We ran GGA-PBEsol on HfBi₂BaO₆ (R3) (remark: doubtful) and found that its mh* (harmonic average over directions) is 1.766 m₀.
When C3H12InN (R3m) (at 3 GPa) is calculated with HSE06+D3 (remark: doubtful), the electron band mass is 1.90 m₀.
When NiAs-type niobium monosulfide (-0.75% axial strain in the [112̄0] direction) is calculated with HSE06 hybrid DFT, the near-Fermi-level density of states (DOS, window half-width ≈ 0.2 eV) is 0.537 states/eV per atom, the avg. Fermi velocity vF is 6.642 10⁵ m/s, the strain energy per atom is 0.445 meV/atom and the uniaxial normal stress (compression negative) is -1.373 GPa.
When Sr₃Ga₃Ge₂TaO₁₄ (P321) is calculated with MACE-MPA-0 (machine-learned potential) (remark: without LO-TO splitting), the maximum zone-center phonon frequency (no LO-TO splitting) is 760 cm^-1.
We ran HSE06 hybrid DFT on CrAg₂O₂ (P3̄m1) (magnetic moments in a 120° spiral) and found that its maximum spin magnetic moment on a single atom is 2.757 Bohr magnetons.
When M-Nb2O5 (I4/mmm) is calculated with GGA-PBEsol, the lowest optical-branch frequency at the BZ center (negative for an imaginary mode) is -56.34 cm^-1.
We ran MS1 on YSc₂Se (R3m) and found that its calculated energy band gap is 0.00 eV.
We ran r2SCAN meta-GGA on Na2HCl (P4/mmm) and found that its C13 is 9.89 GPa, its C33 is 56.38 GPa, its C44 is 14.34 GPa, its isotropic Poisson ratio (VRH) is 0.219, its vL (polycrystal) is 5.293 km/s and its transverse elastic wave velocity in the polycrystal is 3.176 km/s.